compound & symmetry & case & method & remark & result & observed \\
\hline
Ni$_2$PtCo$_3$Fe$_6$ & P4/mmm & - & HSE06 & - & DOS near E$_F$ (about ±0.4 eV) 0.283 states/eV per atom; spin polarization near E$_F$ -23.51 %; largest on-site spin moment 3.364 μB & - \\
LaYBi2 & R-3m & (11-20) surface, 9.1 Å film & LDA & doubtful: it includes the strain energy of another functional's geometry & γ$_{surf}$ 1.04 J m-2 & - \\
Fe3Al & P4/mmm & - & r2SCAN & - & DOS near E$_F$ (about ±0.4 eV) 0.521 states/eV per atom; spin polarization near E$_F$ -33.78 %; largest on-site spin moment 2.756 μB & Fe3Al (phase not stated): ordered moment 2.18 μB (for Fe, Fe B site, ordered alloy) \\
ReW$_3$Se$_8$ & Imm2 & sulfur-for-selenium substitution (SSe) (site 4 of 4), 1/16 substitution & HSE06 & doubtful: it includes the strain energy of another functional's geometry & substitutional energy -0.52 eV & - \\
(010)-oriented AgBa surface & Pnma & film thickness 7.3 Å & SOGGA & doubtful: it includes the strain energy of another functional's geometry & γ$_{surf}$ 0.55 J m-2 & - \\
In$_3$AgSb$_2$Te$_2$ & P-4m2 & bismuth-for-tellurium substitution (BiTe), Bi doping level: 12.5% & N12 & - & calculated HOMO-LUMO energy gap ΔE$_{HL}$ 0.000 eV & - \\
In$_4$Ni$_4$Ca$_3$ & I-43m & - & PET-OMat-S (machine-learned potential) & - & incompressibility 65 GPa & - \\
(10-10)-oriented Ga$_2$IrBa surface & P6$_3$/mmc & film thickness 7.4 Å & PBEsol & - & DOS near E$_F$ (about ±0.2 eV) 0.998 states/eV per atom & - \\
HMnCl$_3$ & - & indium-for-manganese substitution (InMn) in a sheet, 1/6 substitution & PBEsol & not the ground state & conduction band minimum below the vacuum level 4.83 eV & - \\
(010)-oriented AgCaGe$_2$ surface & P2$_1$/m & film thickness 6.4 Å & LDA & - & work function Φ 3.84 eV & - \\
In$_{25}$Tl$_2$Pd$_{18}$ & C2/m & near pair & r2SCAN & - & DOS near E$_F$ (about ±0.4 eV) 0.260 states/eV per atom; E(pair) − E(isolated defects) -0.029 eV & - \\
(101)-oriented Al$_4$Ru$_5$Nb surface & P4/mmm & film thickness 8.9 Å & r²SCAN+D3(BJ)-ATM & - & γ$_{surf}$ 2.97 J m-2 & - \\